Bi substituting for In in La3InN (space group P4/mmm) (under -1.2% of biaxial strain in the (001) plane, 25% Bi) was studied in PBE+D3, where its electronic DOS in a window of about ±0.4 eV centered on the Fermi energy equals 0.561 states/eV per atom.

Within PBEsol, Zn substituting for In in In (space group I4/mmm) (1 in 27) is found to have an electronic DOS in a window of about ±0.4 eV centered on the Fermi energy of 0.429 states/eV per atom.

Within PBEsol, Zr2AlN (space group P63/mmc) is found to have an electronic DOS in a window of about ±0.4 eV centered on the Fermi energy of 0.376 states/eV per atom.

A neutral missing P atom (next to 1 Mo, 4 Ta and 1 W) in orthorhombic Ta2WMoP4 (space group Amm2, orthorhombic) (supercell size: 24 atoms) was studied in PBEsol, where its electronic DOS in a window of about ±0.4 eV centered on the Fermi energy equals 0.449 states/eV per atom.

Within r2SCAN+rVV10, a neutral Pt-on-Te antisite defect in rhombohedral PtTe (space group R-3m, rhombohedral) (supercell size: 28 atoms) is found to have an electronic DOS in a window of about ±0.4 eV centered on the Fermi energy of 0.477 states/eV per atom.

Within PBE, tetragonal Na2Zn2AsSb (space group P4mm, tetragonal) (remark: doubtful) is found to have an electronic DOS in a window of about ±0.4 eV centered on the Fermi energy of 0.066 states/eV per atom.

orthorhombic W2GeSi3 (space group Aem2, orthorhombic) was studied in PBEsol, where its electronic DOS in a window of about ±0.4 eV centered on the Fermi energy equals 0.148 states/eV per atom.

Within PBEsol, tetragonal RbCu4S3 (space group P4/mmm, tetragonal) (remark: doubtful) is found to have an electronic DOS in a window of about ±0.4 eV centered on the Fermi energy of 0.413 states/eV per atom.

A neutral Ta-on-Mo antisite defect in trigonal TaMoS2Se2 (space group P3m1, trigonal) (supercell size: 24 atoms) was studied in PBE+D3(BJ), where its electronic DOS in a window of about ±0.4 eV centered on the Fermi energy equals 0.475 states/eV per atom.

hexagonal SbVS4 (space group P-6m2, hexagonal) was studied in PBE+D3(BJ), where its electronic DOS in a window of about ±0.4 eV centered on the Fermi energy equals 0.503 states/eV per atom, its spin polarisation near the Fermi level equals -16.97 % and its highest spin moment of any atom equals 0.787 μB.

orthorhombic Zr2Nb3CN4 (space group Immm, orthorhombic) was studied in PBE, where its electronic DOS in a window of about ±0.4 eV centered on the Fermi energy equals 0.409 states/eV per atom.

hexagonal LaHg2 (space group P6/mmm, hexagonal) was studied in r2SCAN, where its electronic DOS in a window of about ±0.4 eV centered on the Fermi energy equals 0.641 states/eV per atom.

trigonal Sc2Ge4InGaTe10 (space group P3m1, trigonal) was studied in rVV10, where its electronic DOS in a window of about ±0.4 eV centered on the Fermi energy equals 0.355 states/eV per atom.

orthorhombic Si7C3Ge4 (space group Imm2, orthorhombic) was studied in PBEsol, where its electronic DOS in a window of about ±0.4 eV centered on the Fermi energy equals 0.121 states/eV per atom.

Neutral B in an interstitial position in WC-type MoC (supercell size: 36 atoms) was studied in PBE, where its electronic DOS in a window of about ±0.4 eV centered on the Fermi energy equals 0.191 states/eV per atom.

Within r2SCAN, a neutral missing Zr atom in trigonal HfZrTiN3 (space group P3m1, trigonal) (supercell size: 24 atoms) is found to have an electronic DOS in a window of about ±0.4 eV centered on the Fermi energy of 0.306 states/eV per atom.

A neutral missing Bi atom in C15 CsBi2 (supercell size: 24 atoms) was studied in r2SCAN+D3(BJ) (remark: doubtful), where its electronic DOS in a window of about ±0.4 eV centered on the Fermi energy equals 0.350 states/eV per atom.

Within LDA, Ti-site Hf in cubic TiH (space group Fm-3m, cubic) (1 of 16 replaced) is found to have an electronic DOS in a window of about ±0.4 eV centered on the Fermi energy of 0.885 states/eV per atom.

Within PBE, a neutral Ti-on-Zr antisite in ZrTi2N3 (space group I4/mmm) (30-atom cell) is found to have an electronic DOS in a window of about ±0.4 eV centered on the Fermi energy of 0.427 states/eV per atom.

As substituting for C (4-fold site) in InAl3C3 (space group P-6m2) (1 in 12) was studied in SCAN, where its electronic DOS in a window of about ±0.4 eV centered on the Fermi energy equals 0.209 states/eV per atom.

A neutral Si-on-Ni antisite in NiSi2 (space group Fm-3m) (24-atom cell) was studied in LDA, where its electronic DOS in a window of about ±0.4 eV centered on the Fermi energy equals 0.284 states/eV per atom.

Within r2SCAN+rVV10, orthorhombic CoAgSi2 (space group Pmc2_1, orthorhombic) is found to have an electronic DOS in a window of about ±0.4 eV centered on the Fermi energy of 0.359 states/eV per atom.

Within r2SCAN, monoclinic IrTe2 (space group C2/m, monoclinic) is found to have an electronic DOS in a window of about ±0.4 eV centered on the Fermi energy of 0.242 states/eV per atom.

Within r2SCAN, a neutral Ge vacancy (site 4 of 5) in Sn6Ge5Si (space group P1) (24-atom cell) is found to have an electronic DOS in a window of about ±0.4 eV centered on the Fermi energy of 0.182 states/eV per atom.

Within r2SCAN, neutral C in an interstitial position in rhombohedral LaY (space group R3m, rhombohedral) (supercell size: 24 atoms) is found to have an electronic DOS in a window of about ±0.4 eV centered on the Fermi energy of 1.427 states/eV per atom.

Within PBE, Ta4NbVC4 (space group C2/m) is found to have an electronic DOS in a window of about ±0.4 eV centered on the Fermi energy of 0.383 states/eV per atom.

Within LAK, hexagonal Sc8Te (space group P-62m, hexagonal) is found to have an electronic DOS in a window of about ±0.4 eV centered on the Fermi energy of 0.917 states/eV per atom.

Within GFN1-xTB (tight binding), monoclinic Ge15P (space group C2/m, monoclinic) (distant dopant pair) is found to have an electronic DOS in a window of about ±0.4 eV centered on the Fermi energy of 0.109 states/eV per atom and a pair interaction energy (negative = attractive) of -0.153 eV.

A neutral W vacancy in β-WB (space group Cmcm) (28-atom cell) was studied in PBEsol, where its electronic DOS in a window of about ±0.4 eV centered on the Fermi energy equals 0.358 states/eV per atom.

Within r2SCAN+D3(BJ)-ATM, monoclinic HfTi3Si3Ge (space group Pm, monoclinic) is found to have an electronic DOS in a window of about ±0.4 eV centered on the Fermi energy of 0.359 states/eV per atom.

Within PBEsol, Co-site Ni in hexagonal CoAl7 (space group P-6m2, hexagonal) (1 of 4 replaced) is found to have an electronic DOS in a window of about ±0.4 eV centered on the Fermi energy of 0.480 states/eV per atom, a net spin magnetic moment per cell of 0.000 μB and a highest spin moment of any atom of 0.000 μB.

Within r2SCAN, a neutral missing N atom (next to 2 Hf and 4 Zr) in tetragonal Hf3ZrN4 (space group P4/mmm, tetragonal) (supercell size: 32 atoms) is found to have an electronic DOS in a window of about ±0.4 eV centered on the Fermi energy of 0.281 states/eV per atom.